Formula  Symmetry  System  Functional  Remark  Result
NiCu₃Al  No. 107  -  GGA-PBEsol  without LO-TO splitting  highest-frequency Γ mode without LO–TO splitting 305 cm^-1
Ba₂ZnWO₆  No. 225  -  GGA-PBEsol  -  G_VRH 62.57 GPa; Young's modulus (Voigt–Reuss–Hill average) 163.8 GPa; ν_VRH 0.309; longitudinal wave velocity of the polycrystalline aggregate 5.397 km s⁻¹; transverse wave speed c_T in a polycrystalline solid 2.836 km s⁻¹
AuBiS2  R-3m  -  RPA@r2SCAN  -  ΔH_f -0.12 eV/atom
RuNiPtGa  No. 216  -  r2SCAN meta-GGA  -  average volume per atom 13.6 Å3/atom
PtSn₄  No. 152  -  rev-vdW-DF2  -  density of states N(E) averaged over approximately E_F ± 0.4 eV 0.400 states/eV per atom
Ge₃SeTe₂  No. 139  -  DFT-LDA  -  median of the optical transition energies 1.244 eV
Zn3CdHg2S6  P1  -  r2SCAN+SOC  doubtful: it includes the strain energy of another functional's geometry  ΔH_f -0.71 eV/atom
Sc5SnS4  I4/m  -  PET-OMat-S (machine-learned potential)  -  ΔH_f -1.55 eV/atom
TaReTe₄  No. 59  -  rev-vdW-DF2  -  strong-absorption onset (α = 10 μm⁻¹) 1.047 eV; reflectance (589 nm) 45.71 %; n(589 nm) 4.539; 589 nm extinction coefficient 1.663; n(193 nm) 1.544; 193 nm extinction coefficient 2.165
V3Al2C2N3  R3m  -3% biaxial strain in the (10-10) plane, other dimensions held  r2SCAN meta-GGA  -  mean nearest-neighbour distance 1.986 Å; shortest C–neighbor distance in the first coordination shell 1.980 Å; longest C bond length in the first coordination shell 2.047 Å
TiSnTeS₃  -  nanosheet  r2SCAN meta-GGA  doubtful: differences from other cells or methods may come from unequal k-meshes, smearings or other settings  in-plane ⟨Y_2D⟩ 61.99 N/m
Sc3TeS2  P-3m1  at 1 GPa  rev-vdW-DF2  -  average volume per atom 21.8 Å3/atom
ScAgLiAl  F-43m  -  r2SCAN meta-GGA  -  ΔH_f -0.37 eV/atom
Co₂CuAl₄  No. 12  -  DFT-LDA  -  density of states N(E) averaged over approximately E_F ± 0.2 eV 0.676 states/eV per atom; electron spin polarization in an energy window around E_F -44.57 %; maximum site-projected spin moment 0.766 μ_B
Y₄PbPTe₂  No. 74  -  r2SCAN meta-GGA  -  Debye temperature derived from elastic moduli 281.3 K
RhPd₄Zn₅  No. 123  -  HSE12s  -  density of states N(E) averaged over approximately E_F ± 0.2 eV 0.193 states/eV per atom